Be3SO2 [Cmc21] was studied in RPA@r²SCAN, where its energy of mixing from BeO and BeS in the P63mc structure equals 210.3 meV/atom.